DFT results

Q: What does r²SCAN with HSE06 band edges give for a gallium vacancy in VGaO4 [C2/m, No. 12] (remark: further charges may be stable)?
A: The zero-phonon transition energy for electron capture by the q = +1 defect is 2.09 eV, the Franck–Condon relaxation energy on electron trapping by the +1 charge state is 1.05 eV, the average phonon energy for electron capture in charge state +1 is 72 meV, the lower limit of the Huang-Rhys parameter for electron capture at q = +1 is 14.5, the classical activation energy for non-radiative electron capture by a centre of charge +1 is 0.26 eV and the peak emission energy E_em for electron capture at charge +1 (if radiative) is 1.04 eV.

Task: estimate the r²SCAN with HSE06 band edges result for a tin dopant on an indium site in InBa2O3F [P4/nmm, No. 129].
Answer: unpaired electron number in the q = +1 state 0.00, unpaired electron number in the q = 0 state 1 and unpaired electron number in the q = -1 state 0.00

Q: What does DD-RSH-CAM give for an arsenic dopant on a selenium site in zinc-blende MgSe (remark: further charges may be stable)?
A: The transition level (3+/1+) above E_v is 0.86 eV, the transition level (3+/1+) below E_c is 3.76 eV, the donor level (1+/0) above E_v is 1.46 eV, the donor level (1+/0) below E_c is 3.16 eV, the acceptor level (0/1−) above E_v is 2.29 eV and the acceptor level (0/1−) below E_c is 2.33 eV.

Task: estimate the r²SCAN with HSE06 band edges result for silicon on the zinc site in Zn2Si2SbAs3 [C2, No. 5] (growth conditions most conducive to defect formation) (remark: further charges may be stable).
Answer: formation energy for E_F in the middle of the band gap 1.81 eV

Q: What does r²SCAN+rVV10 give for Y3SbTe2(001) [Immm, No. 71] (outermost layer Te, subsurface Y)?
A: The WF is 2.94 eV.

Q: What does r²SCAN+U give for VCsF4(10-1) [P2/c, No. 13] (outermost layer 3 F, subsurface 2 V, from the bulk band edges)?
A: The electron affinity χ is 4.45 eV.

Task: estimate the r²SCAN with HSE06 band edges result for a sulfur vacancy in GeSiS4 [I-4, No. 82] (growth conditions most conducive to defect formation).
Answer: formation energy for E_F in the middle of the band gap 1.40 eV

Task: estimate the DD-RSH-CAM result for the oxygen self-interstitial in V3IrO9 [C2/c, No. 15] (remark: further charges may be stable).
Answer: acceptor level (0/1−) above E_v 0.91 eV, acceptor level (0/1−) below E_c 1.57 eV, double acceptor level (1−/2−) above E_v 0.95 eV and double acceptor level (1−/2−) below E_c 1.52 eV

Q: What does r2SCAN give for Ti4N(110) [Cmmm, No. 65] (outermost layer Ti, subsurface Ti and N)?
A: The WF is 3.88 eV.

Q: What does r²SCAN with HSE06 band edges give for BeHgSe2 [Pna21, No. 33]?
A: The p-type doping limit above the VBM is -0.27 eV and the E_C − E_F at the n-type dopability limit is 0.32 eV.

Q: What does r²SCAN+rVV10 give for Pt3Ba8P(0001) [R-3m, No. 166] (outermost layer 4 Ba, subsurface Pt3P)?
A: The WF is 2.72 eV.

Task: estimate the r²SCAN with HSE06 band edges result for nitrogen on the aluminum site in 3C-AlN.
Answer: double acceptor level (1−/2−) above E_v 4.51 eV and double acceptor level (1−/2−) below E_c 0.04 eV

Task: estimate the PBE0 result for S on O's site next to interstitial H in β-Ga2O3 [C2/m] (remark: S_O–H_i(+5) may not be converged; the host may rearrange around S_O–H_i(+5); S_O(+4) may not be converged; the host may rearrange around S_O(+4)).
Answer: binding energy of the complex for S_O (q = +4) + H_i (q = +1) → (S_O–H_i) (q = +5) (positive = bound) -0.99 eV

Task: estimate the r²SCAN+rVV10 result for SrBaSiS4(010) [P21/m, No. 11] (outermost layer half a layer of S, subsurface BaSrSiS2, from the bulk band edges).
Answer: electron affinity χ 2.86 eV

Q: What does r2SCAN give for Nb5B6(001) [Cmmm, No. 65] (outermost layer Nb3B2, subsurface Nb2B4)?
A: The WF is 4.12 eV.

Q: What does r2SCAN give for a neutral vacancy in body-centered cubic Al (Al-rich growth conditions)?
A: The ΔE_f without atomic relaxation is 0.34 eV.